DFT results

C at the Σ9 (111)/(-1-15)[1-10] asymmetric tilt grain boundary in fcc Cu, solute in interstitial positions, 3.01 per nm² of boundary area / r²SCAN + Landauer transport (remark: this method missed its lab check on pure metals' clean boundaries; a lower structure may exist; may not be converged) / specific resistance added to the clean boundary's: 0.231 fΩ m² / specific resistance: 0.374 fΩ m² / mean electron reflection probability (incident from the (111) grain): 29.1 % / mean electron reflection probability (incident from the (-1-15) grain): 30.0 % / Landauer conductance per area: 0.7908 ×10¹⁵ S/m²
Cu guest atoms at the symmetric (20-21)[1-210] tilt boundary of hcp Ru, substitutional at Ru site, 4.18 solute atoms/nm² / PBEsol + Landauer transport (remark: the same calculation in r2SCAN missed its lab check on pure metals' clean boundaries; may not be converged) / specific resistance added to the clean boundary's: 0.195 fΩ m² / specific resistance: 0.667 fΩ m² / mean electron reflection probability: 49.9 % / Landauer conductance per area: 0.7478 ×10¹⁵ S/m²
O-decorated Σ7(321)/[-111] STGB in bcc-Mo, solute in interstitial positions, 2.69 per nm² of boundary area / LAK + Landauer transport (remark: the same calculation in r2SCAN missed its lab check on pure metals' clean boundaries; may not be converged) / specific resistance added to the clean boundary's: 0.159 fΩ m² / specific resistance: 0.961 fΩ m² / mean electron reflection probability: 52.4 % / Landauer conductance per area: 0.5452 ×10¹⁵ S/m²
Cu_Al substitution at the Σ3 (112)[1-10] STGB in CsCl-type NiAl, 2.49 at/nm² of solute / PBEsol + Landauer transport (remark: the same calculation in r2SCAN missed its lab check on pure metals' clean boundaries; may not be converged) / specific resistance added to the clean boundary's: 0.045 fΩ m² / specific resistance: 0.326 fΩ m² / mean electron reflection probability: 25.5 % / Landauer conductance per area: 0.7827 ×10¹⁵ S/m²